Task: estimate the r2SCAN+D4 result for LuAlH6 in R-3m.
Answer: V/N 7.9 Å³/atom